DFT results

half-Heusler ZnLiP, +2% biaxial strain in (001), no Poisson relaxation; GGA-PBEsol (remark: doubtful: the result may have an error that comes from the set-up or the analysis); electron band mass: 0.32 m₀
ordered Mg<sub>0.5</sub>Hg<sub>0.5</sub>S in R3m, rhombohedral; LDA; electron band mass: 0.10 m₀
BaFI in P4/nmm, tetragonal, in the BaFBr lattice; GGA-PBEsol; electron band mass: 0.42 m₀
ordered Li<sub>2</sub>Si<sub>0.5</sub>Ge<sub>0.5</sub>O<sub>3</sub> in Cm, monoclinic, uniaxially strained by +2.4% along [001]; GGA-PBEsol; electron band mass: 0.57 m₀